DFT results

Si3N4 in #227, on the lattice of Ge3N4 | GGA-PBEsol | compression modulus: 126 GPa; vs experiment: unstrained Si3N4 (phase not stated): bulk modulus = 235 GPa (ceramic)
Hf2Zr2VN5 in #166 | PET-OMat-S (machine-learned potential) | compression modulus: 238 GPa
Zr2S3Se in #164 | MACE-MPA-0+D3(BJ) (machine-learned potential) | compression modulus: 41 GPa
Mg6SnAs in #38 | PET-OMat-S (machine-learned potential) | compression modulus: 37 GPa
CSi3 in #115 | GFN1-xTB (tight binding) | compression modulus: 129 GPa
Ba3Ga3Si2VO14 in #150 | SevenNet-0 (machine-learned potential) | compression modulus: 93 GPa
Al3Sb2P in #119 | PET-OMat-S (machine-learned potential) | compression modulus: 57 GPa
Sn2CdSeTe2 in #156 | GGA-PBE | compression modulus: 42 GPa
Ge2SnN4 in #11 | PET-MAD-S 1.6 (machine-learned potential) | compression modulus: 161 GPa
SnSSe in #8 | rVV10 | compression modulus: 35 GPa
MgGeAs2 in #33 | SevenNet-l3i5 (machine-learned potential) | compression modulus: 55 GPa
Ge9Si in #119 | GGA-PBE | compression modulus: 60 GPa
Ti3Ag in #221 | r²SCAN | compression modulus: 121 GPa
RuAl in #198 | PET-MAD-S 1.6 (machine-learned potential) | compression modulus: 186 GPa; vs experiment: RuAl (Pm-3m): bulk modulus = 208 GPa
La2Hg in P63/mmc | PET-OMAD-S (machine-learned potential) (remark: doubtful: it relaxed to a cell whose proportions differ from the given one's by over 8%) | compression modulus: 45 GPa
LuNbMo4 in #216 | PET-OMat-S (machine-learned potential) | compression modulus: 186 GPa